Calculated properties

crystal  case  functional  result
vacancy-compensated In-doped zinc-blende Zn$_{0.67}$Mg$_{0.33}$O (In on 12.5% and vacancies on 6.25% of cation sites)  stress-free, one quasi-random Zn23Mg16In6O48 cell  r2SCAN+rVV10  average Bader charge per Zn atom 1.26 e; average Bader charge per Mg atom 1.73 e; average Bader charge per In atom 1.85 e; average Bader charge per O atom -1.41 e
layered hexagonal (held flat) ZnO with S on 4.17% of the anion sites  stress-free, Zn48O46S2 cell  r2SCAN+rVV10  average Bader charge per Zn atom 1.30 e; average Bader charge per O atom -1.31 e; average Bader charge per S atom -1.01 e
zb-ZnS:Ca with Ca on 25% of cation sites  stress-free, one quasi-random Zn36Ca12S48 cell  r2SCAN+rVV10  average Bader charge per Zn atom 0.96 e; average Bader charge per Ca atom 1.51 e; average Bader charge per S atom -1.10 e
vacancy-compensated La-doped zinc-blende Zn$_{0.67}$Mg$_{0.33}$O (La on 4.17% and vacancies on 2.08% of cation sites)  stress-free, one quasi-random Zn29Mg16La2O48 cell  r2SCAN+rVV10  average Bader charge per Zn atom 1.26 e; average Bader charge per Mg atom 1.73 e; average Bader charge per La atom 2.07 e; average Bader charge per O atom -1.43 e
Y-doped rocksalt ZnO with Y on 12.5% of cation sites and charge-compensating cation vacancies on 6.25%  stress-free, one quasi-random Zn39Y6O48 cell  r2SCAN+rVV10  average Bader charge per Zn atom 1.32 e; average Bader charge per Y atom 2.19 e; average Bader charge per O atom -1.35 e
wz-ZnS with a cation-site Cd concentration of 41.7%  stress-free, one quasi-random Zn28Cd20S48 cell  r2SCAN+rVV10  average Bader charge per Zn atom 0.98 e; average Bader charge per Cd atom 0.93 e; average Bader charge per S atom -0.96 e
ZnO:Be (25 cat%), layered hexagonal structure with the layers fixed flat  clamped to the wurtzite phase's (0001) plane at -2% biaxial strain, one quasi-random Zn36Be12O48 cell  r2SCAN+rVV10  average Bader charge per Zn atom 1.29 e; average Bader charge per Be atom 1.75 e; average Bader charge per O atom -1.41 e